Computed values

Crystal & Space group & Functional & Result \\
\hline
Y6SiSe5 & C2/m & DFT-r2SCAN & Y 4d PDOS at E_F (states/eV/Y atom) 0.67; Si 3p PDOS at E_F (states/eV/Si atom) 0.073; Se 4p PDOS at E_F (states/eV/Se atom) 0.067 \\
Chevrel-phase NaMo6Se8 & - & DFT-r2SCAN & CIE L* 69; a* coordinate in CIELAB color space -3; yellowness (b*) 3; CIELAB chroma C* 4 \\
Mg14NiBi & P-6m2 & DFT-r2SCAN & real part of the dielectric constant at a wavelength of 633 nm -27; dielectric loss factor ε″ at 633 nm wavelength 25 \\
Lu5Ge3C & P63/mcm & DFT-r2SCAN & ρ × λ (worst axis) 52.1 ×10⁻¹⁶ Ω m² \\
C14H22CoN4O10 & P-1 & r2SCAN+rVV10 & formation energy relative to the convex hull 321 meV per atom; crystal binding energy relative to isolated atoms 4.52 eV atom⁻¹; mass density 1.74 g/cc \\
LiGdCl4 & I41/a & DFT-r2SCAN & pressure coefficient of the band gap dE_g/dP 66.1 meV/GPa; computed band-gap deformation potential dE_g/d ln V -2.77 eV; computed derivative of the smallest direct gap with respect to ln V -2.81 eV; d(log moment)/d(log volume) 0.01; bulk modulus −V(∂P/∂V) 41.9 GPa \\
PrCo2In & Pmma & DFT-r2SCAN & average Bader volume of Pr 21.9 Å³; average Bader volume of Co 14.7 Å³; average Bader volume of In 27.4 Å³ \\
SrCa8Ir2 & C2/m & DFT-r2SCAN & electronic density of states at the Fermi level N(E_F) 0.65 per eV per atom \\
Sc6SnAs3P2 & C2/m & DFT-r2SCAN & reflectance at 450 nm 41 %; reflectance at 550 nm 42 %; reflectance at 633 nm 41 %; reflectance at 650 nm 41 % \\
BaIn2CrF8 & P-1 & r2SCAN+U & net magnetic moment μ 0.33 μB per atom \\
Au2In2Se3S & C2 & r2SCAN+rVV10 & 44 component of the elastic stiffness tensor in Voigt notation 14.9 GPa; 55 component of the elastic stiffness tensor in Voigt notation 8.4 GPa; 66 component of the elastic stiffness tensor in Voigt notation 25.7 GPa; 15 component of the elastic stiffness tensor in Voigt notation -1.0 GPa; 25 component of the elastic stiffness tensor in Voigt notation 6.9 GPa; 35 component of the elastic stiffness tensor in Voigt notation 2.1 GPa \\
CaAg4In2Ga & R-3m & DFT-r2SCAN & formation enthalpy -0.12 eV atom⁻¹ \\